Calculated properties

B3LYP-D4/C-PCM with no outer waters run on [Co(C2H4N4)(H2O)5]²⁺ in aqueous solution, octahedral, quartet, ligand bound by 1 ring N, protonated at ring N; ligand, in any protonation state: 3-amino-1,2,4-triazole finished: highest ν_harm = 3829 1/cm
r2SCAN+rVV10 run on clean (-111) surface of HfO2 in the monoclinic phase, gain peak (mostly the antisymmetric deformation of CH3 bonded to N; the lower in wavenumber of 2 such) in the infrared difference spectrum (after less before, reacting groups only, field normal to the surface, 20 cm-1 line width) of the step SiMe3(NMe2) → SiMe3* + NMe2*, 1.3 nm² cell (remark: such values missed their lab check in r2SCAN+rVV10; the product may have lower forms) finished: band position (harmonic approximation) = 1509 1/cm
PBEsol on r2SCAN+rVV10 geometries run on anatase TiO2 with 1 Si for Ti in 8 formula units, (001) film at +2% biaxial strain, space group P-42m, the ideal anatase cell's axes a ≤ b (remark: not checked against measurements) finished: average oxygen Born charge along a = -3.03 e, average Z*_bb(O) = -3.03 e, mean Z*_cc(O) = -2.77 e
r2SCAN run on amorphous indium gallium zinc oxide with an atomic ratio of In:Ga:Zn = 3:1:2, O atom (neighbours Zn at 1.97 Å (which has 4 O), Zn at 2.02 Å (5 O), In at 2.13 Å (3 O), Ga at 2.13 Å (5 O); 3.03 Å from the defect) at an O vacancy (charge +1; the missing O was bonded to 1 In, 2 Ga and 1 Zn; nearest metals In at 1.8 Å, Ga at 2.1 Å, Zn at 2.1 Å, Ga at 2.2 Å and In at 3.8 Å) (remark: not checked against measurements; a learned potential made the glass; it may ionize in a larger cell; this form is never the stable one in HSE06) finished: ¹⁷O Fermi contact term = -42.3 MHz, ¹⁷O hyperfine principal value (smallest in magnitude) = -32.5 MHz, ¹⁷O HFC tensor principal value of intermediate magnitude = -32.9 MHz, largest-magnitude ¹⁷O A-tensor principal component = -61.5 MHz
r2SCAN+rVV10 run on m-Hf0.5Zr0.5O2 (P21/c), clamped to the polar phase's (111) plane at 0% biaxial strain, in its own lowest orientation, one quasi-random Hf16Zr16O64 cell (remark: not checked against measurements; the monoclinic phase is strongly distorted) finished: calculated E_gap = 4.86 eV
r2SCAN-D4//PBE0-D3(BJ) run on gas-phase reaction Zr(NEt2)4 + H2O → Zr(NEt2)3(OH) + HNEt2 (remark: not checked against measurements) finished: reaction enthalpy at 298 K = -67.8 kJ/mol
transition-state theory on r2SCAN+rVV10 run on clean tungsten (110) surface, tetrakis(dimethylamido)molybdenum adsorbed on a full inhibitor layer of bis(dimethylamino)dimethylsilane (bound by SiMe2(NMe2)2 → SiC4H12N* + C2H6N*; 1.3 per nm²), less one molecule per cell,, 1.48 nm² cell, gas at 10 Pa (remark: not checked against measurements; the inhibitors move aside, over an unknown barrier; with estimated vibrations) finished: common logarithm of the fraction of sites occupied by the intact molecule at equilibrium at 250 °C, disregarding reactions = 0.0
RPBE//rev-vdW-DF2 run on the reaction CH3NCH2* → CH3NCH* + H* on Ir(111) (remark: not checked against measurements) finished: reaction energy with each species adsorbed separately = -0.38 eV